Calculated properties

Calculations on LaCmCl6 in P-6 with HSE06 yield a largest spin moment on one atom of 6.779 μB.

Calculations on MgIr2CoC in P4/mmm with HSE06 (remark: doubtful) yield a largest spin moment on one atom of 1.877 μB.